InGaZnO4 quenched into the amorphous state at 3 K ps⁻¹, In atom (bonded to 6 O at 2.02 to 2.45 Å), defect-free, melt-quenched sample 7 by HSE06 on r²SCAN geometries (remark: such values missed their lab check, which had only other elements; a learned potential made the glass) -> quadrupole coupling C_Q of ¹¹⁵In 186 MHz